GaAlPSe (P-3m1); optB86b-vdW; exfoliation energy 18.7 meV/Å²
Pt5Ga(11-20) surface (P63/mcm); DFT (r2SCAN); work function 5.50 eV
HoRhIrSi2 (P4/nmm), interstitial H; DFT (PBEsol) (remark: 4f moments left out); binding energy of one added H atom -0.36 eV; volume that one added H atom takes up 1.8 Å³; change of the cell's net moment with one H atom added 0.00 μB
10^17 cm⁻³ P-doped ZnTe from growth at 400 °C and anion share 0.3; VASP (PBEsol) (remark: an upper limit); log10 of the compensating charge per cm³ 12
NaGaTe2 (I-42d); the study of doping limits (r²SCAN+rVV10, against HSE06's band edges); n-type doping limit below the conduction-band bottom 1.01 eV
CuReO4 (I-4), (211) surface; r²SCAN+rVV10 (remark: perhaps lowered by a distortion); surface energy 0.54 J/m²
Sr2ZrO4(111) surface (Cmce); r²SCAN+rVV10; surface energy 1.24 J/m²
GaP with 20% InP, doped with 10^17.6 cm⁻³ Be, grown at 720 °C with anion share 1 and 10^−1 bar of hydrogen, annealed at 550 °C; VASP (PBEsol); log10 of the holes per cm³ 17.54; acceptor level 0.0380 eV; supersaturation -0.396 eV
Th2PtSi3 (Imm2), (103) surface; r²SCAN+rVV10; surface energy 1.61 J/m²
NaSrPd4 (Cmmm), H_{i} defect; DFT-LDA; binding energy of one added H atom 0.50 eV; volume that one added H atom takes up 4.1 Å³; change of the cell's net moment with one H atom added 0.00 μB
half-Heusler LuAuPb(110) surface; r²SCAN+rVV10; surface energy 1.36 J/m²
ordered BSe0.5S0.5 (P2/m); rev-vdW-DF2; formation energy -0.30 eV per atom